r2SCAN run on diffusion of the interstitial O along the coincidence interface of C54 TiSi2(001) with Ti-terminated TiN(111), surface meshes matched 7:19, azimuthal rotation 4.2°, epitaxial strains in TiN of -3.1% and -3.6%, Miller indices for a < b < c (remark: this method missed its lab check; an idealized interface; the host has moments that may be an artifact; not relaxed in its magnetic state; the interface was relaxed in a higher electronic state) finished: energy of the defect at the boundary minus that of the same defect in bulk TiSi₂ = -2.77 eV
PBEsol run on diffusion of the pair of substitutional As and a vacancy on Si sites along the (101) twin boundary in C54 TiSi2, in the a<b<c setting (remark: not checked against measurements) finished: energy of the defect at the boundary minus that of the same defect in bulk TiSi₂ = -1.23 eV
RPBE run on diffusion of the interstitial C along the coherent interface of C54 TiSi2(001) with O-terminated α-quartz SiO2(0001), matched at 1:1 surface cells, rotated by 0.1°, SiO2 strained by -2.9% and -3.4%, with a the shortest axis and c the longest (remark: the same calculation in r2SCAN missed its lab check; an idealized interface) finished: energy of the defect at the boundary minus that of the same defect in bulk TiSi₂ = -1.76 eV